Computed values

Task: estimate the vdW-DF3-opt2 result for a silver atom occupying a rhodium lattice site (Ag_{Rh}) in tetragonal V3RhAu (#107) (substitution level 1/5).
Answer: electronic DOS in a window of about ±0.4 eV centered on the Fermi energy 0.897 states/eV per atom

Q: What does GGA-PBEsol give for triclinic Sc4Al4SO11 (#1) (dopants close together) (remark: doubtful: the cell isn't fully relaxed)?
A: The pair association energy (negative favors association) is -0.749 eV.

Task: estimate the r2SCAN+SOC result for a neutral scandium-on-gallium antisite defect (ScGa) in cubic Sc6Ga2O (#225) (36-atom simulation cell, with respect to the elemental phases).
Answer: formation energy 2.26 eV

Q: What does r²SCAN give for hexagonal Mg3La3IrPd2 (#189) (remark: doubtful: it includes the strain energy of another functional's geometry)?
A: The E_form is -0.66 eV atom⁻¹.

Task: estimate the HSEsol result for a (100) film of MgZrSb (about 11 Å thick (on the ordered crystal's own axes), with In for the outermost Mg).
Answer: calculated band gap 0.00 eV

Task: estimate the HSE result for a (110) film of ZrTiPd2 (about 13 Å thick (on the ordered crystal's own axes), with Pt for the outermost Pd).
Answer: electron work function 3.88 eV

Task: estimate the GGA-PBEsol result for orthorhombic Ca2Pb4Te2Se3S (#47).
Answer: 50th-percentile optical transition energy 2.878 eV and alloy formation enthalpy from the Pmmm parent compounds Ca2Pb4Te3Se3 and Ca2Pb4Se3S3 3.204 meV atom⁻¹

Q: What does GGA-PBEsol give for cubic La2InGa (#225) (remark: without LO-TO splitting)?
A: The ω_max(Γ) is 121 cm⁻¹.

Task: estimate the GGA-PBEsol result for a (001) film of Ca4Sn2N (about 7 Å thick (on the ordered crystal's own axes), with Cd for the outermost Ca).
Answer: mean distance to the closest neighbouring atom 2.621 Å, vertical height h between the lowest and highest atoms 4.611 Å and substituent–host NN distance in the slab 2.281 Å

Task: estimate the GAM result for the (110) face of cubic Fr2NaAsBr6 (#225) (7.8 Å thin film) (remark: doubtful: it includes the strain energy of another functional's geometry).
Answer: γ_surf 0.10 J/m^2

Q: What does r²SCAN give for tetragonal TiNi2Pd (#123)?
A: The alloy formation enthalpy from the Pm-3m parent compounds TiPd3 and TiNi3 is 37.57 meV atom⁻¹.

Q: What does r²SCAN give for the (100) surface of NbRh (Pmma) (6.8 Å film)?
A: The mean distance to the closest neighbouring atom is 2.680 Å, the slab thickness between the outermost nuclei is 4.434 Å and the minimum interatomic distance is 2.666 Å.